formula  system  functional  result
intermediate of the gas-phase protolysis PtCl2(CO)2 + CH3C(O)OH → Pt(CH3C(O)O)Cl(CO)2 + HCl  spin multiplicity 1, reacting bonds limited to the existing H-O and the new Pt-O  ωB97X-D3(BJ)  ΔS(298 K, 1 bar) relative to separated reactants -167.2 J/(mol K); net charge of the first reactant fragment from Hirshfeld population analysis -0.08 e
gas-phase pre-insertion complex of RhH(CO)4 and GeH2 leading to Rh(GeH3)(CO)4  multiplicity: singlet  ωB97X-D3(BJ)  ΔS(298 K, 1 bar) relative to separated reactants -143.1 J/(mol K); net charge of the first reactant fragment from Hirshfeld population analysis 0.30 e
reactant adduct in the vapor-phase ligand-exchange step SiH2(OCH3)2 + BH3 → SiH3OCH3 + BH2OCH3  multiplicity: singlet  ωB97X-D3(BJ)  ΔS(298 K, 1 bar) relative to separated reactants -152.0 J/(mol K); net charge of the first reactant fragment from Hirshfeld population analysis 0.33 e
reactant complex of the gas-phase abstraction Hf(N(CH3)2)3Cp + H → Hf(CH3NCH2)(N(CH3)2)2Cp + H2  doublet spin state  ωB97X-D3(BJ)  ΔS(298 K, 1 bar) relative to separated reactants -112.5 J/(mol K); length of the additional Hf-H bond between the two reactants 1.99 Å; Hf–H Mayer BO (additional inter-reactant bond) 0.70; length of the additional N-H bond between the two reactants 1.96 Å; N–H Mayer BO (additional inter-reactant bond) 0.14; net charge of the first reactant fragment from Hirshfeld population analysis 0.11 e
reactant complex (RC) of the silylation InF3(g) + Si2Cl6(g) → In(SiCl3)F2(g) + SiCl3F(g)  multiplicity: singlet  ωB97X-D3(BJ)  ΔS(298 K, 1 bar) relative to separated reactants -155.7 J/(mol K); length of the additional In-Cl bond between the two reactants 2.59 Å; In–Cl Mayer BO (additional inter-reactant bond) 0.35; net charge of the first reactant fragment from Hirshfeld population analysis -0.22 e
post-reactive complex for AlH(CH3)2 + SnCl4 → AlH(CH3)Cl + Sn(CH3)Cl3 (ligand exchange, gas phase)  multiplicity: singlet  ωB97X-D3(BJ)  ΔS(298 K, 1 bar) relative to separated reactants -160.3 J/(mol K); length of the additional Al-Cl bond between the two reactants 2.39 Å; Al–Cl Mayer BO (additional inter-reactant bond) 0.49; net charge of the first reactant fragment from Hirshfeld population analysis 0.05 e
reactant adduct in the vapor-phase ligand-exchange step HfH2F2 + BH3 → HfH3F + BH2F  multiplicity: singlet  ωB97X-D3(BJ)  ΔS(298 K, 1 bar) relative to separated reactants -142.2 J/(mol K); length of the additional Hf-B bond between the two reactants 2.30 Å; Hf–B Mayer BO (additional inter-reactant bond) 0.53; length of the additional Hf-H bond between the two reactants 2.13 Å; Hf–H Mayer BO (additional inter-reactant bond) 0.27; length of the additional H-B bond between the two reactants 1.25 Å
product complex of the gas-phase protolysis MoO2(acac)2 + HCl → MoO2(acac)Cl + Hacac  singlet; Hacac: acetylacetone (enol), acac: acetylacetonate  ωB97X-D3(BJ)  ΔS(298 K, 1 bar) relative to separated reactants -132.5 J/(mol K); net charge of the first reactant fragment from Hirshfeld population analysis 0.11 e
reactant adduct in the vapor-phase protolysis step SiBr(OH)3 + H2O → Si(OH)4 + HBr  multiplicity: singlet  ωB97X-D3(BJ)  ΔS(298 K, 1 bar) relative to separated reactants -124.7 J/(mol K); net charge of the first reactant fragment from Hirshfeld population analysis -0.06 e
reactant adduct in the vapor-phase protolysis step ScBr3 + CH3SH → Sc(CH3S)Br2 + HBr  multiplicity: singlet  ωB97X-D3(BJ)  ΔS(298 K, 1 bar) relative to separated reactants -148.4 J/(mol K); net charge of the first reactant fragment from Hirshfeld population analysis -0.33 e
post-reactive complex for CoCl2 + SiH2I2 → CoClI + SiH2ClI (ligand exchange, gas phase)  2S + 1 = 4  ωB97X-D3(BJ)  ΔS(298 K, 1 bar) relative to separated reactants -140.1 J/(mol K); length of the additional Co-I bond between the two reactants 2.67 Å; Co–I Mayer BO (additional inter-reactant bond) 0.52; net charge of the first reactant fragment from Hirshfeld population analysis -0.09 e; summed atomic spin populations Σρ_spin of the reactant 1 fragment 2.77
encounter complex of Ru(CH2CHCHCH2)(CO)2 and CH3CH2I en route to the oxidative-addition product Ru(CH2CHCHCH2)(C2H5)I(CO)2 in the gas phase  multiplicity: singlet  ωB97X-D3(BJ)  ΔS(298 K, 1 bar) relative to separated reactants -179.8 J/(mol K); net charge of the first reactant fragment from Hirshfeld population analysis -0.20 e
product complex for the gas-phase protonolysis reaction MoH(O)2I + H2 → MoH2(O)2 + HI  multiplicity: singlet  ωB97X-D3(BJ)  ΔS(298 K, 1 bar) relative to separated reactants -113.0 J/(mol K); net charge of the first reactant fragment from Hirshfeld population analysis 0.03 e
reactant adduct in the vapor-phase protolysis step RuO(OH)F3 + H2O → RuO(OH)2F2 + HF  multiplicity: singlet  ωB97X-D3(BJ) (ωB97X-V for some structures)  ΔS(298 K, 1 bar) relative to separated reactants -141.5 J/(mol K)
reactant adduct of the vapor-phase abstraction step CrO2Cl2 + SiCl3 → CrO2Cl + SiCl4  doublet spin state  ωB97X-D3(BJ)  ΔS(298 K, 1 bar) relative to separated reactants -141.9 J/(mol K); net charge of the first reactant fragment from Hirshfeld population analysis -0.04 e; summed atomic spin populations Σρ_spin of the reactant 1 fragment 0.01